| Formula | Symmetry | Theory | HSE06+SOC band gap indirectness (E_dir − Eg) [eV] |
|---|---|---|---|
| triclinic Bi15SbO24 | P1 | HSE06 with spin-orbit coupling | 0.00 |
| rhombohedral SnGe7Te8 | R3m | HSE06 with spin-orbit coupling | 0.00 |